{"compound": "Tl₄BaS₇", "space_group": "Pmn2₁", "method": "DFT (r2SCAN)", "cell volume per atom [Å³ per atom]": 28}
{"compound": "RbSr₁₀PbSb₉", "space_group": "Iba2", "method": "r2SCAN+rVV10", "net spin moment [Bohr magnetons per atom]": 0.0}
{"compound": "BaCu9Au4", "space_group": "I4/mcm", "method": "DFT (r2SCAN)", "cell volume per atom [Å³ per atom]": 16}
{"compound": "Ba₂Sr(BO₃)₂", "space_group": "C2/c", "method": "r2SCAN0", "net spin moment [Bohr magnetons per atom]": 0.0}
{"compound": "GeSiB38As38", "space_group": "P3", "system": "(0001) surface", "method": "DFT (r2SCAN)", "remark": "may be polar", "surface formation energy [J/m^2]": 2.1}
{"compound": "Cu2CdSiTeS3", "space_group": "Cm", "method": "Boltzmann equation in r2SCAN", "r2SCAN BTE coherent share of κ_lat at 300 K [%]": 2.89, "ratio of largest to smallest principal lattice thermal conductivity at 300 K from the phonon Boltzmann equation at the r²SCAN level": 1.21, "lowest directional κ_L at 300 K (r2SCAN, phonon BTE) [W m-1 K-1]": 3.11, "average phonon linewidth-to-frequency ratio at 300 K from the Boltzmann transport equation with r2SCAN [%]": 3.80, "directionally averaged lattice thermal conductivity κ_L at 300 K from the r2SCAN phonon BTE [W m-1 K-1]": 3.40}
{"compound": "B1 tantalum(IV) carbide", "measured": "density = 14.5 g/cm³ (cubic, 293 K), cohesive energy = 8.46 eV per atom (NaCl type)", "method": "DFT (r2SCAN)", "D_calc [g/cc]": 14.43, "decomposition energy (negative if stable) [meV per atom]": -30, "atomisation energy per atom [eV atom⁻¹]": 8.44, "density of states at the Fermi level [per eV per atom]": 0.30}
{"compound": "MgCdZn₂Te₄", "space_group": "R3m", "method": "DFT (r2SCAN)", "ε_∞ (r2SCAN)": 6.99}